Simulation summary

| compound | space group | case | method | remark | maximum atom-resolved spin moment [Bohr magnetons] |
|---|---|---|---|---|---|
| Cs2OsO2F4 | C2/m | neutral F interstitial, 36-atom cell | r2SCAN | doubtful: differences from other cells or methods may come from unequal k-meshes, smearings or other settings | 0.216 |
| NiS6F2 | C2/m, No. 12 | atomically thin sheet, 2 layers thick | HSE06 | not the ground state | 1.714 |
| Cs2MoOCl5 | I4mm | (100) surface, 10.7 Å film | HSE12s | - | 0.507 |
| ordered W0.25Mo0.75S2 | P-6m2, No. 187 | point defect V_Mo^{0} (site 2 of 2), calculated in a cell of 48 atoms | r2SCAN+D3(BJ) | - | 0.275 |